Computed values

Calculations on Ca_Zn in CaZn2As2 in P-3m1, trigonal (in the growth environment that most promotes this defect) with r2SCAN with HSE06 band edges yield a formation energy in the 0 charge state with the Fermi level at the valence band maximum of 1.11 eV.
Calculations on the (Y_Hf + Y_Zr) complex in ordered Hf0.5Zr0.5O2 in Pc, monoclinic (ordered alloy) with HSE06 (remark: the host may rearrange around Y_Hf–Y_Zr(+1); the host may rearrange around Y_Hf(+1)) yield a binding energy for Y_Hf[+] + Y_Zr[0] ⇌ (Y_Hf–Y_Zr)[+] (positive if bound) of 0.62 eV.
Calculations on Si vacancy in open-framework Si (Si24) in Cmcm (site 8f at 0 0.03 0.09) with r2SCAN with HSE06 band edges (remark: In silicon so small a cell misses the pairing of the vacancy's bonds, so +1 comes out stable, which it isn't, and in r2SCAN the levels were 0.4 eV off) yield a ZPL energy for hole capture by the -1 charge state of 0.71 eV, a lattice relaxation energy for hole capture by the -1 charge state of 0.11 eV, an average phonon energy for hole capture in charge state -1 of 31 meV, a lower limit on the Huang–Rhys factor for hole capture by a center of charge -1 of 3.6, a classical barrier height E_b for nonradiative h⁺ capture at q = -1 of 0.82 eV and an emission peak energy for radiative hole capture in charge state -1 of 0.60 eV.
With r2SCAN+rVV10, we obtain for a (110) slab of ordered CdTe0.75S0.25 in Pmn21, orthorhombic (terminated by Te over Cd and Te) a direction-averaged surface stress (tensile positive) of 0.4 N/m.
With r²SCAN, we obtain for a (010) slab of triclinic rubidium niobate (terminated by half a plane of Rb over O, from the bulk band edges) an electron affinity (EA) of -0.07 eV.
With r²SCAN, we obtain for a (11-21) slab of GdAgSi in P-62m, hexagonal (terminated by 2 Si over 2 Gd and, on the other side, terminated by AgSi over Gd) an average surface formation energy of 1.24 J m⁻² and an isotropic part of the mean tensile surface stress of 1.0 N/m.
With r2SCAN with HSE06 band edges, we obtain for Ca_Sr in Sr2CaWO6 in P21/c, monoclinic (in the growth environment that most promotes this defect) (remark: further charges may be stable) a formation energy in the 0 charge state with the Fermi level at the valence band maximum of 0.17 eV.
Calculations on a (111) slab of silver orthosilicate (Ag4SiO4) in P42/n, tetragonal (terminated by O over Ag) with r²SCAN yield a calculated surface gap of 0.97 eV.